DFT results

r²SCAN with semicore states run on amorphous InGaZnO4 of low density (5.53 g/cm³), O atom (bonded to 2 Ga and 1 Zn at 1.82 to 1.96 Å), defect-free, quenched sample 8 (remark: such values missed their lab check; a learned potential made the glass) finished: nuclear quadrupole coupling constant C_Q of ¹⁷O = 4.32 MHz